{"compound": "Cs2Fr2Se", "space_group": "R-3m", "method": "isotropic Eliashberg theory in r2SCAN", "superconducting temperature by isotropic Eliashberg theory in r2SCAN [K]": 0.0}
{"compound": "Zr2MgN3", "space_group": "I4/mmm", "method": "r2SCAN", "shear modulus [GPa]": 166, "Young's modulus [GPa]": 403}
{"compound": "WOF6", "space_group": "Cm", "system": "(111) facet", "method": "r2SCAN+U+rVV10", "surface energy [J/m²]": 0.1}
{"compound": "Sc4Pd", "space_group": "I4/mmm", "method": "r2SCAN+rVV10", "shear modulus [GPa]": 39, "Young's modulus [GPa]": 100}
{"compound": "In3Zr5B", "space_group": "P6_3/mcm", "method": "PBEsol", "phonon-limited resistivity at 300 K [μΩ cm]": 73}
{"compound": "Zn2NiSr2As3", "space_group": "P6_3/mmc", "method": "r2SCAN", "remark": "the magnetic order is undecided", "largest atomic moment [μB]": 0.22, "magnetisation [T]": 0.02, "size of the spin polarisation at Fermi level [%]": 59, "lead of parallel spins over the best other order [meV per magnetic atom]": 0.0}
{"compound": "TiScN2", "space_group": "R-3m", "method": "PBEsol", "density [g/cm³]": 4.98, "energy above competing phases [meV/atom]": -6, "states at Fermi level [per eV per atom]": 0.32}
{"compound": "TiNb2S6", "space_group": "P-3m1", "method": "linear response in PBEsol", "electron-phonon coupling λ": 1.01}
{"compound": "AuCdTb11Ge8Si3O42", "space_group": "C2/m", "method": "r2SCAN, harmonic", "top of the phonon spectrum by r2SCAN [cm⁻¹]": 784, "lowest phonon among the waves that double the cell (negative if imaginary) by r2SCAN [cm⁻¹]": 20, "ratio of the lowest phonon gap's upper edge to its lower (1 if there is no gap) by r2SCAN": 1, "root-mean-square displacement of Ge along one axis at 0 K by r2SCAN [Å]": 0.0319, "mean frequency of Ge's vibrations by r2SCAN [cm⁻¹]": 274, "mean force constant of Ge by r2SCAN [N/m]": 380}
{"compound": "CoPaGe", "space_group": "F-43m", "system": "temperature: 300", "method": "Boltzmann equation in r2SCAN", "mean lattice thermal conductivity at 300 K by the Boltzmann equation in r2SCAN [W/(m K)]": 2.07, "lattice thermal conductivity in its worst direction at 300 K by the Boltzmann equation in r2SCAN [W/(m K)]": 2.07, "ratio of the best direction's lattice thermal conductivity to the worst's at 300 K by the Boltzmann equation in r2SCAN": 1.00, "mean width of the phonons, as a share of their frequency, at 300 K by the Boltzmann equation in r2SCAN [%]": 5.20, "share of the lattice thermal conductivity that is tunnelling between modes at 300 K by the Boltzmann equation in r2SCAN [%]": 8.00}
{"compound": "WAl2N3", "space_group": "P3m1", "method": "r2SCAN", "ratio of the second-greatest to the greatest of the three principal plasma energies": 1, "share of sunlight that a flat surface absorbs [%]": 71, "transmittance of daylight through a film 200 nm thick [%]": 4, "plasmonic quality −ε1/ε2 at 555 nm": 0.00, "reflectance at 555 nm [%]": 25, "contrast of the reflectance between polarisations at 555 nm [points]": 3}
{"compound": "Pb5Ca", "space_group": "Cmmm", "system": "(041) facet", "method": "r2SCAN", "surface energy [J/m²]": 0.4}
{"compound": "TiPtO4", "space_group": "Cmmm", "method": "r2SCAN+U", "magnetic moment [μB per atom]": 0.0}
{"compound": "In3CsS5", "space_group": "P2_1/c", "method": "r2SCAN+rVV10", "volume [Å³ per atom]": 30}
{"compound": "CuAsTeSe", "space_group": "P2_1/c", "system": "temperature: 600, bands: hse06, carriers: holes, doping: 19", "method": "strained cells' levels (r2SCAN, without spin-orbit coupling)", "holes' deformation potential [eV]": 3.6}
{"compound": "half-Heusler InLiSi", "method": "r2SCAN+rVV10", "bulk modulus [GPa]": 55}